A Li atom occupying a Zn lattice site (Li_Zn) in orthorhombic intermetallic MgZnSn (Cmc2_1) (1-in-8 replacement) was studied in DFT-LDA (remark: doubtful: it includes the strain energy of another functional's geometry), where its energy of substitution equals -0.49 eV.

InGaAl4As6 (Cm) was studied in HSE, where its volume per atom equals 23.7 Å3/atom.

Within r²SCAN, a Mn atom occupying a Ti lattice site (Mn_Ti) in A15 Ti3Au (1-in-24 replacement) (remark: doubtful: the cells may be in different spin or electronic states, so their differences needn't come from the stated change) is found to have an energy of substitution of 0.03 eV.

Sc4Cu5Ag (Amm2) was studied in r²SCAN, where its average distance from Cu to its 14 nearest neighbors equals 2.950 angstrom.

Within PET-MAD-S 1.6 (machine-learned potential), cubic intermetallic RuIr3 (Pm-3m) is found to have a volume per atom of 14.1 Å3/atom.

the cubic intermetallic HfPtNiIn (110) surface (F-43m) (t_film = 11.3 Å) was studied in HISS+SOC (remark: doubtful: it includes the strain energy of another functional's geometry), where its E_surf equals 1.62 J m-2.

the rhombohedral intermetallic Co3Pd3Ni (11-20) surface (R3m) (t_film = 5.2 Å) was studied in GGA-PBEsol, where its electronic DOS in a window of about ±0.2 eV centered on the Fermi energy equals 1.296 states/eV per atom, its spin polarization near EF equals -74.77 % and its maximum spin magnetic moment on a single atom equals 2.007 Bohr magnetons.

Within N12, an O atom occupying a B lattice site (O_B) in FeB-type TiB (1-in-16 replacement) (remark: doubtful: it includes the strain energy of another functional's geometry) is found to have an energy of substitution of -0.89 eV.

Within r²SCAN, the (001) surface of CaZnSn (Pnma) (4.0 Å film) is found to have an E_surf of 0.77 J m-2.

trigonal Zn3SiGe2C3S3 (P31m) was studied in DFT-LDA, where its harmonic mean of the directional hole effective masses equals 0.519 mₑ and its E_mix (ref. ZnGeCS and ZnSiCS, both P3m1) equals -4.145 meV per atom.

Within r2SCAN+SOC, tetragonal intermetallic BaCaMgAu2 (I-4m2) is found to have an electronic DOS in a window of about ±0.4 eV centered on the Fermi energy of 0.575 states/eV per atom.

Within r²SCAN, triclinic mercury thallium sulfide HgTl4S2 (P-1) is found to have a lattice parameter along the a axis of 4.055 angstrom, a length of lattice vector b of 7.154 angstrom, a cell length c of 8.904 angstrom, a density ρ of 7.653 g/cm³, an average distance from each atom to its closest neighbor of 2.970 angstrom and a shortest interatomic distance d_min of 2.898 angstrom.

monoclinic NbSn2PtTe7Se (Pm) was studied in r2SCAN+D3(BJ), where its average distance from Te to its 3 nearest neighbors equals 2.862 angstrom and its average distance from Se to its 3 nearest neighbors equals 2.673 angstrom.

the rhombohedral tantalum titanium silicide TaTiSi2 (11-20) surface (R-3m) (t_film = 7.1 Å) was studied in GGA-PBEsol, where its E_vac − EF equals 4.58 eV.

Within HSE, Cu substituting for Au (next to 4 Au, 6 Pd and 2 Sc) in Sc2Pd5Au5 (C2/m) (1 in 15) is found to have an electronic DOS in a window of about ±0.4 eV centered on the Fermi energy of 0.249 states/eV per atom.

Within HISS, tetragonal iron hafnium fluoride Fe2HfF8 (I-42m) is found to have a calculated energy gap of 5.73 eV.

Within r²SCAN, a Ca atom occupying a Sr lattice site (Ca_Sr) (9-fold site) in tetragonal strontium copper oxide Sr3Cu2O7 (I4/mmm) (1-in-12 replacement) is found to have a lattice parameter along the a axis of 3.844 angstrom, a cell length c of 19.72 angstrom, a doped-site bond distance d_avg, averaged over the 9 nearest neighbours of 2.574 angstrom and a volumetric strain based on volume per atom of -0.802 %.

Y2ScAlN4 (I-4) was studied in PBEsol0, where its calculated largest energy gap near the Fermi level equals 3.989 eV and its calculated highest occupied to lowest unoccupied eigenvalue gap equals 3.989 eV.

Within r²SCAN, orthorhombic intermetallic Mg5Zn2In (Fmmm) is found to have a lattice parameter along the a axis of 10.02 angstrom, a length of lattice vector b of 10.02 angstrom and a cell length c of 13.18 angstrom.

Within HSE, the (001) surface of LiFeSi2O6 (C2/c) (9.9 Å film) (remark: not the ground state) is found to have a calculated energy gap of 1.94 eV.

Within GGA-PBEsol, the tetragonal intermetallic NbRh (101) surface (P4/mmm) (t_film = 9.1 Å) is found to have an electronic DOS in a window of about ±0.2 eV centered on the Fermi energy of 0.981 states/eV per atom.

the rhombohedral intermetallic Ta7Rh6 (10-11) surface (R-3m) (t_film = 13.3 Å) was studied in PET-MAD-S 1.6 (machine-learned potential), where its E_surf equals 2.90 J m-2.

monoclinic intermetallic Ag4Al2Ga (Pm) was studied in r²SCAN, where its ΔEf equals 0.00 eV atom⁻¹.

monoclinic InAlGa2P3Sb (Pm) was studied in BLYP (remark: doubtful: it includes the strain energy of another functional's geometry), where its E_mix (ref. InGa3P3Sb and InAl3P3Sb, both Pm) equals -9.695 meV per atom.

A neutral vacancy on the vanadium sublattice (v_V) (site 2 of 5) in orthorhombic intermetallic V12MnAl3 (Pmmm) (32-atom supercell, referenced to the pure elements) was studied in SG4 (remark: doubtful: it includes the strain energy of another functional's geometry), where its E_f equals 2.36 eV.

Within GGA-PBEsol, a neutral Ti antisite on the Zn site (Ti_Zn) in tetragonal intermetallic Ti4Zn (I4/mmm) (25-site supercell, μ_Ti at the Ti-rich limit) is found to have an E_f of 0.63 eV.

Al substituting for Ga (site 2 of 4) in In4Ga4SeTe7 (Pm) (1 in 8) was studied in r2SCAN+D3(BJ), where its lattice parameter along the a axis equals 7.188 angstrom, its length of lattice vector b equals 4.154 angstrom, its cell length c equals 17.42 angstrom, its doped-site bond distance d_avg, averaged over the 4 nearest neighbours equals 2.669 angstrom and its volumetric strain based on volume per atom equals 0.201 %.

Within r²SCAN, a neutral vacancy on the Ga sublattice (V_Ga) in tetragonal intermetallic Mg3Ag7Ga2 (I4/mmm) (24 atoms per supercell) is found to have an average outward displacement of the defect's nearest neighbors of -0.018 angstrom and a maximum change in position of a host atom of 0.076 angstrom.

monoclinic RhClI2 (C2/m) was studied in MS0 (remark: doubtful: it includes the strain energy of another functional's geometry), where its ΔEf equals -0.59 eV atom⁻¹.

A neutral vacancy on the Sb sublattice (V_Sb) (site 3 of 4) in orthorhombic potassium gallium antimonide KGaSb4 (Pnma) (48 atoms per supercell) was studied in GGA-PBEsol, where its calculated highest occupied to lowest unoccupied eigenvalue gap equals 0.000 eV.

A Co atom occupying a Ni lattice site (Co_Ni) (site 1 of 2) in hexagonal intermetallic FePdNi6 (P-6m2) (1-in-18 replacement) was studied in HSE (remark: doubtful: it includes the strain energy of another functional's geometry), where its energy of substitution equals -0.81 eV.

orthorhombic yttrium selenide Y2Se3 (Fddd) was studied in HSE, where its volume per atom equals 29.1 Å3/atom.